Computed values

* C11b MoSi2 (112)[1-10] symmetric tilt GB with Sn on Mo sites, 1.22 solute atoms/nm²: r²SCAN (remark: not checked against measurements) E_seg at the most stable site vs. the same site type in bulk MoSi2 (negative if bound) -2.23 eV